Calculated properties

La2NiSiS6 (P4/mmm)
functional: DFT (LDA)
remark: doubtful: it includes the strain energy of another functional's geometry
heat of formation: -1.30 eV atom⁻¹

La2ScTaO7 (Cmmm), fixed La2YTaO7 cell
functional: DFT-PBE
nearest-neighbor distance averaged over all atoms: 2.168 Å
mean distance d_avg of the 8 nearest atoms from the Sc site: 2.515 Å

MgCd2Zn2S5 (R3m)
functional: rVV10+U
theoretical VBM–CBM gap: 1.41 eV

Cu2MgHfSe4 (P-3m1)
functional: MACE-MPA-0 (machine-learned potential)
remark: without LO-TO splitting
ω_max(Γ): 316 cm⁻¹

Na2CuClBr2 (P3m1), fixed Ag2CuClBr2 cell
functional: WC
theoretical VBM–CBM gap: 1.43 eV

L10 FeNi (P4/mmm)
functional: DFT (r2SCAN)
bulk modulus B: 192 GPa

Sc2ZrNbAg4 (Pmm2)
functional: PET-OMat-S (machine-learned potential)
average volume per atom: 19.5 Å³/atom

Hf2TiMoSi4 (Pmmm), at 6 GPa
functional: DFT-PBE
remark: doubtful
DOS near EF (about ±0.2 eV): 0.574 states/eV per atom